bare Ir(111) surface, surface Ir atom (bonded to 9 Ir, and to N of the adsorbate; 0.3 Å above the adsorbate-free surface's top heavy atom; one of 3 alike) beside intact adsorbed ZrCp(NMe2)3, adsorption density 0.98 nm⁻² by r2SCAN ΔSCF on r2SCAN+rVV10 geometries (remark: its lab check passed, but had no case like this; at best metastable, as a reacted form is lower) => core-level Ir 4f7/2 binding energy (from the Fermi level, calibrated to one measured line) 60.62 eV, core-level Ir 4f7/2 binding-energy shift (relative to the substrate's own line) -0.19 eV, initial-state part of the Ir 4f7/2 shift (relative to the substrate's own line) -0.30 eV, final-state (screening) part of the Ir 4f7/2 shift (relative to the substrate's own line) 0.11 eV